At the hybrid DFT (HSE06) level, tetragonal Co4 Ni1 Sc5 in P4/mmm, #123 shows a frequency of the lowest Γ-point optical mode (negative values denote imaginary frequencies) of 76.44 cm-1.

At the OFR2 level, orthorhombic Mo1 Nb1 Pt1 Ru1 in Pmmm, #47 shows an average volume per atom of 15.1 A^3/atom.

According to DFT-PBEsol, BeAl2SiN4 in I-42m (remark: doubtful) has a harmonic average of the effective mass of holes over crystal directions of 0.712 mₑ.

At the DFT (r2SCAN) level, rhombohedral Ir1 Rb1 Se2 in R-3m, #166 (with the lattice vectors of KIrSe2) (remark: without LO-TO splitting) shows a maximum zone-center phonon frequency (no LO-TO splitting) of 224 cm-1.

At the hybrid DFT (HSE06) level, orthorhombic N2 V1 Zr1 in Pmma, #51 shows a magnetic moment of 0.34 μ_B/atom.

According to PET-OMat-S (machine-learned potential), orthorhombic P1 Sc2 Sn1 in Cmcm, #63 (with the lattice vectors of Sc2GaP) (remark: without LO-TO splitting) has a maximum zone-center phonon frequency (no LO-TO splitting) of 397 cm-1.

According to DFT-PBEsol, monoclinic Hg1 Se3 Zn2 in C2, #5 (remark: without LO-TO splitting) has a maximum zone-center phonon frequency (no LO-TO splitting) of 229 cm-1.

According to hybrid DFT (HSE06), rhombohedral Br1 Cl1 Li2 in R-3m, #166 has a unit-cell parameter a of 3.748 Å, a c-axis length of 18.34 Å, a crystal density of 2.885 g/cc and a mean distance to the closest neighbouring atom of 2.627 Å.